{"compound": "InS", "space_group": "I4/mmm", "system": "at 1.5 GPa", "method": "r2SCAN", "a [Å]": 3.954, "lattice parameter c [Å]": 11.20, "density ρ [g cm⁻³]": 5.571, "average nearest-neighbor distance ⟨d_NN⟩ [Å]": 2.520, "smallest separation between any indium atom and another atom [Å]": 2.520, "experiment": "InS (Pnnm) at ambient pressure: density 5.18 g/cm³"}
{"compound": "ScPt₂Ni", "space_group": "I4/mmm", "method": "PBEsol", "aggregate compressional wave velocity V_P [km s⁻¹]": 4.695, "shear sound speed (polycrystalline) [km s⁻¹]": 2.426, "elastic Debye temperature θ_D [K]": 330.3}
{"compound": "Co₂Al₃", "space_group": "P-3m1", "system": "+2% biaxial strain in the (11-20) plane, other dimensions held", "method": "PBEsol", "D(E) averaged from about 0.2 eV below to about 0.2 eV above E_F [states/eV per atom]": 0.823, "strain energy [meV/atom]": 11.25, "⟨σ_∥⟩ (tension positive) [GPa]": 6.499}
{"compound": "TaRu2Al5", "space_group": "I4/mmm", "method": "PBEsol+DMFT", "theoretical E_gap [eV]": 0.00}
{"compound": "Ni₅Ag₃", "space_group": "Fmmm", "system": "-1.2% uniaxial strain along [100]", "method": "PBEsol+DMFT", "max. long-lived d moment (PM state) [Bohr magnetons]": 0.458, "maximum instantaneous local moment of a d shell [Bohr magnetons]": 1.022, "quasiparticle mass renormalisation": 3.053}
{"compound": "CTe₂", "space_group": "Cmce", "system": "at 4 GPa", "method": "r²SCAN+rVV10", "mean atomic volume [A^3/atom]": 25.4}
{"compound": "Cu₂CdHfSe₄", "space_group": "I-42m", "system": "+0.5% uniaxial strain along [001]", "method": "PBEsol", "mean atomic volume [A^3/atom]": 23.7}
{"compound": "RaHg2P2", "space_group": "P-3m1", "method": "r2SCAN", "D(E) averaged from about 0.2 eV below to about 0.2 eV above E_F [states/eV per atom]": 0.061}
{"compound": "Mo₂CoGe", "space_group": "F-43m", "system": "on the lattice of Fe2CoGe", "method": "WC", "magnetic moment per atom [μB/atom]": 0.08}
{"compound": "Gd2Pd6In", "space_group": "P-3m1", "method": "SevenNet-0 (machine-learned potential)", "mean atomic volume [A^3/atom]": 19.7}
{"compound": "Mg2GdAg", "space_group": "I4/mmm", "method": "HSEsol", "mean atomic volume [A^3/atom]": 21.6}
{"compound": "A15 Mo₃Ge", "method": "r2SCAN", "remark": "doubtful", "D(E) averaged from about 0.2 eV below to about 0.2 eV above E_F [states/eV per atom]": 0.441}
{"compound": "Zr₂NbRh₂", "space_group": "Immm", "method": "PET-OMat-S (machine-learned potential)", "remark": "without LO-TO splitting", "highest-frequency Γ mode without LO–TO splitting [cm^-1]": 243}
{"compound": "Cu₂CdSiSe₃Te", "space_group": "Cm", "method": "r2SCAN", "enthalpy of formation [eV per atom]": -0.40}
{"compound": "LaF₃", "space_group": "P6₃/mmc", "system": "+2% uniaxial strain along [0001]", "method": "QSGW", "photon energy at which the absorption coefficient reaches 10 μm⁻¹ [eV]": 13.02, "reflectivity R(λ = 589 nm) [%]": 4.342, "refractive index at 589 nm": 1.526, "extinction coefficient k at 589 nm": 0.000, "refractive index at 193 nm": 1.577, "extinction coefficient k at 193 nm": 0.000, "experiment": "unstrained LaF3 (P-3c1): refractive index 1.6 (single crystal, at 550 nm, birefringent)"}
{"compound": "ordered WSe₁.₂₅Te₀.₇₅", "space_group": "P3m1", "system": "+1% biaxial strain in the (0001) plane", "method": "rev-vdW-DF2", "mean atomic volume [A^3/atom]": 22.7}
{"compound": "Ag₅Au₂", "space_group": "I4/mmm", "system": "-2% biaxial strain in the (100) plane", "method": "LDA", "remark": "doubtful: the k-mesh, or the interpolation on it, may be too coarse", "D(E) averaged from about 0.2 eV below to about 0.2 eV above E_F [states/eV per atom]": 0.249}
{"compound": "Sn₃As₂Se₆", "space_group": "P-3", "method": "PET-MAD-S 1.6 (machine-learned potential)", "enthalpy of formation [eV per atom]": -0.25}
{"compound": "Mg₂Al₂S₃Te₂", "space_group": "P-3m1", "method": "rev-vdW-DF2", "m_h* (harmonic average over directions) [mₑ]": 0.343, "VRH shear modulus G [GPa]": 21.13, "polycrystalline Young's modulus (Hill) [GPa]": 52.97, "single-crystal elastic constant C11 [GPa]": 87.35, "single-crystal elastic constant C12 [GPa]": 29.10}
{"compound": "ordered Ta₀.₅Nb₀.₅", "space_group": "Pmm2", "method": "PBEsol", "a [Å]": 4.626, "cell length b [Å]": 4.629, "lattice parameter c [Å]": 6.574, "density ρ [g cm⁻³]": 12.92, "average nearest-neighbor distance ⟨d_NN⟩ [Å]": 2.835}
{"compound": "Cd₃Sn₃S₄Se₂", "space_group": "C2/m", "method": "N12-SX", "theoretical E_g (direct) [eV]": 1.127}
{"compound": "CaCu₃O₄", "space_group": "Cmmm", "method": "MACE-MPA-0 (machine-learned potential)", "bulk elastic modulus [GPa]": 97}
{"compound": "C₃HClS₃", "space_group": "P2₁/c", "method": "evGW0@r²SCAN", "theoretical E_gap [eV]": 4.23}
{"compound": "ordered Ag₂Si₀.₅Ge₀.₅S₃", "space_group": "P1", "system": "+2% uniaxial strain along [100]", "method": "r2SCAN", "maximum distance from S to its first-shell neighbors [Å]": 2.627, "mean lateral strain ε_lat [%]": -0.666}
{"compound": "LiCuZnHfS₄", "space_group": "P222", "system": "-1% uniaxial strain along [010]", "method": "HSE06", "a [Å]": 5.425, "cell length b [Å]": 5.458, "lattice parameter c [Å]": 5.573, "density ρ [g cm⁻³]": 4.455, "average nearest-neighbor distance ⟨d_NN⟩ [Å]": 2.362, "min. Li–1NN distance [Å]": 2.396}
{"compound": "CrFe₃", "space_group": "P6₃/mmc", "method": "MACE-MPA-0 (machine-learned potential)", "lowest zone-centre optic mode frequency (negative when imaginary) [cm^-1]": 70.12}
{"compound": "Cs₂Cu₂HfSe₄", "space_group": "C222", "method": "LDA", "m_h* (harmonic average over directions) [mₑ]": 1.643}
{"compound": "wurtzite ZnO", "space_group": "P63mc", "system": "+1.2% biaxial strain in the (10-10) plane", "method": "PBEsol", "average electron effective mass [mₑ]": 0.13, "experiment": "unstrained ZnO (wurtzite, P63mc): electron mass 0.24 m_e"}
{"compound": "Co₃Al₂", "space_group": "P4/mmm", "method": "PBEsol", "D(E) averaged from about 0.2 eV below to about 0.2 eV above E_F [states/eV per atom]": 0.679, "spin polarization near E_F [%]": -28.64, "largest single-site spin moment (m_max) [Bohr magnetons]": 1.780}
{"compound": "YCo2NiGa4", "space_group": "R-3m", "system": "-1.5% uniaxial strain along [0001], other dimensions held", "method": "HISS", "theoretical E_gap [eV]": 0.00}
{"compound": "Ag2NiAu", "space_group": "P4/mmm", "system": "at 6 GPa", "method": "r2SCAN", "a [Å]": 2.798, "lattice parameter c [Å]": 7.638, "density ρ [g cm⁻³]": 13.09, "average nearest-neighbor distance ⟨d_NN⟩ [Å]": 2.665, "min. Ag–1NN distance [Å]": 2.621, "maximum distance from Ag to its first-shell neighbors [Å]": 2.885}
{"compound": "Ba₃ZnP₂O", "space_group": "P4/mmm", "system": "at 1.5 GPa", "method": "r2SCAN", "theoretical E_gap [eV]": 0.73}